compound & space group & theory & average nearest-neighbor distance at the 7-coordinate Ta site [Å] \\
\hline
TaTi3Si3Ge & Pm & r2SCAN & 2.663 \\
HfTa3Si3Ge & Pm & PBE & 2.685 \\